Computed values

clean Pd(111) surface, surface Pd atom (bonded to H and 9 Pd; level with the adsorbate-free surface's top heavy atom; one of 5 alike) beside reacted SiH2Cl2 (split into Cl2Si (on Pd) and 2 × H (on Pd)), areal coverage of 0.95 per square nanometer by RPBE ΔSCF on r2SCAN+rVV10 geometries (remark: its lab check passed, but had no case like this; other products may be lower) → Pd 3d5/2 core-level binding energy (CLBE, Fermi-level reference, aligned to one measured peak) 335.05 eV, Pd 3d5/2 core-level shift with respect to the substrate line -0.03 eV